MnPd7 [Cmmm], (010) surface, ending in 2 Pd over MnPd; r2SCAN meta-GGA; work function: 4.51 eV
UCr<sub>6</sub>P<sub>4</sub> (10-10) [P-6m2, #187], terminated by 2 P, with Cr beneath; r2SCAN meta-GGA; work function: 4.91 eV
CuSi<sub>2</sub>P<sub>3</sub> (011) [Imm2, #44], P-terminated, with Si beneath; r2SCAN meta-GGA; work function: 4.38 eV
57R-silicon carbide (01-12), terminated by SiC (out of Si<sub>4</sub>C<sub>4</sub>), with half a layer of Si<sub>4</sub>C<sub>4</sub>, half a layer of Si<sub>4</sub>C<sub>4</sub>, Si<sub>2</sub>C<sub>2</sub> (out of Si<sub>3</sub>C<sub>3</sub>), Si<sub>4</sub>C<sub>3</sub> (out of Si<sub>4</sub>C<sub>4</sub>) and Si<sub>4</sub>C<sub>4</sub> beneath; r2SCAN meta-GGA; work function: 4.81 eV; vs observed: SiC (phase not stated): work function 3.5 eV (thermionic emission)
Y5Si4 [P21/c], (010) surface, ending in 3 Y over Y; r2SCAN meta-GGA; work function: 2.76 eV
delafossite CuRhO<sub>2</sub> (10-11), terminated by half a layer of Cu, with O beneath; r2SCAN meta-GGA; work function: 5.63 eV
U<sub>2</sub>Ir<sub>2</sub>Sn (100) [P4/mbm, #127], Ir-terminated, with U beneath; r2SCAN meta-GGA; work function: 3.92 eV
ErRuSi (001) [Pnma, #62], Er-terminated, with Si beneath; r2SCAN meta-GGA; work function: 2.83 eV
monoclinic Ta<sub>6</sub>S (100), Ta-terminated, with Ta and TaS beneath; r2SCAN meta-GGA; work function: 3.82 eV
half-Heusler YbPtSb (111), Sb-terminated, with Pt beneath; r2SCAN meta-GGA; work function: 4.96 eV
Rh<sub>2</sub>Al<sub>5</sub> (10-11) [P6<sub>3</sub>/mmc, #194], terminated by half a layer of Al, with Al and 2 Rh beneath; r2SCAN meta-GGA; work function: 4.41 eV
ZrCu5 [F-43m], (110) surface, ending in 2 Cu over ZrCu3; r2SCAN meta-GGA; work function: 4.49 eV